| compound | space group | functional | effective mass of electrons [mₑ] |
|---|---|---|---|
| In2Al3P2As3 | R3m | optB88-vdW | 0.07 |
| Cs₂AuInCl₆ | Pmn2₁ | PBE | 0.63 |